Simulation summary

Within hybrid DFT (HSE06), Sc2NiZn (Amm2) (remark: without LO-TO splitting) is found to have an ω_max(Γ) of 262 cm-1. monoclinic Tl3SeCl (C2/m) (at the lattice parameters of Tl3SCl) was studied in rVV10 (remark: without LO-TO splitting), where its ω_max(Γ) equals 156 cm-1. Within DFT (PBEsol), tetragonal Cs2PbCl2At2 (I4/mmm) (uniaxially strained by +1% along [110]) (remark: without LO-TO splitting) is found to have an ω_max(Γ) of 129 cm-1. trigonal InAl3P3As (P3m1) (at the lattice parameters of InGa3P3As) was studied in GFN1-xTB (tight binding) (remark: without LO-TO splitting), where its ω_max(Γ) equals 396 cm-1. Within DFT (r2SCAN), Pb2SnSSe2 (P-3m1) (-1% biaxial strain in the (10-10) plane) (remark: without LO-TO splitting) is found to have an ω_max(Γ) of 206 cm-1. triclinic InSb2Te (P-1) was studied in DFT (PBEsol) (remark: without LO-TO splitting), where its ω_max(Γ) equals 153 cm-1. Within DFT (r2SCAN), cubic Ir2SnPb3 (Pn-3m) (applied [001]–[110] shear of +4.5%) (remark: doubtful: the k-mesh, or the interpolation on it, may be too coarse; without LO-TO splitting) is found to have an ω_max(Γ) of 141 cm-1. Within DFT (r2SCAN), rhombohedral NiCu2In4 (R-3m) (biaxially strained by +1% in the (0001) plane) (remark: without LO-TO splitting) is found to have an ω_max(Γ) of 242 cm-1. Within DFT (r2SCAN), rhombohedral Au8SeF6 (R-3) (at the lattice parameters of Au8SF6) (remark: without LO-TO splitting) is found to have an ω_max(Γ) of 368 cm-1. Within DFT (PBEsol), In6P4SbAs (Cm) (+3% biaxial strain in the (010) plane, other dimensions held) (remark: without LO-TO splitting) is found to have an ω_max(Γ) of 293 cm-1. Na2SrPbBr6 (R3) was studied in hybrid DFT (HSE06) (remark: without LO-TO splitting), where its ω_max(Γ) equals 147 cm-1. Within MACE-MPA-0 (machine-learned potential), tetragonal Sr2Zn3Al4Si (P-4m2) (remark: without LO-TO splitting) is found to have an ω_max(Γ) of 287 cm-1. tetragonal Rb2TiCl4Br2 (I4/mmm) ((001) biaxial strain, ε∥ = +2.4%, ε⊥ = 0) was studied in DFT (PBEsol) (remark: without LO-TO splitting), where its ω_max(Γ) equals 327 cm-1. Within r2SCAN+D3(BJ), monoclinic C2F6S (P2_1/m) (pressurized to 2 GPa) (remark: without LO-TO splitting) is found to have an ω_max(Γ) of 1847 cm-1. Within DFT (PBEsol), tetragonal LaSbO4 (I4_1/a) (remark: without LO-TO splitting) is found to have an ω_max(Γ) of 708 cm-1. CuAgHgSnSe2Te2 (C2) (+0.8% biaxial strain in the (010) plane) was studied in DFT (PBEsol) (remark: without LO-TO splitting), where its ω_max(Γ) equals 199 cm-1. trigonal Rb2LiRhBr6 (P-3m1) (uniaxially strained by +2% along [11-20]) was studied in DFT (PBEsol) (remark: without LO-TO splitting), where its ω_max(Γ) equals 290 cm-1. orthorhombic InSbSe3 (Cmc2_1) (uniaxially strained by -3% along [100]) was studied in rVV10 (remark: without LO-TO splitting), where its ω_max(Γ) equals 210 cm-1. Within r2SCAN+rVV10, HfZr3STe7 (P3m1) (remark: without LO-TO splitting) is found to have an ω_max(Γ) of 276 cm-1. trigonal SnSi5 (P3m1) was studied in DFT (PBEsol) (remark: without LO-TO splitting), where its ω_max(Γ) equals 481 cm-1. rhombohedral MgZnO2 (R3m) (uniaxially strained by -1.5% along [11-20]) was studied in DFT (PBEsol) (remark: without LO-TO splitting), where its ω_max(Γ) equals 545 cm-1. tetragonal YFe2Ga2C (P4/mmm) (biaxially strained by -3% in the (001) plane) was studied in PET-OMat-S (machine-learned potential) (remark: without LO-TO splitting), where its ω_max(Γ) equals 636 cm-1. cubic ZrAl7 (Fm-3m) was studied in PET-MAD-S 1.6 (machine-learned potential) (remark: without LO-TO splitting), where its ω_max(Γ) equals 324 cm-1. Within MACE-MPA-0 (machine-learned potential), Sn3InN (Pm-3m) (remark: without LO-TO splitting) is found to have an ω_max(Γ) of 69 cm-1.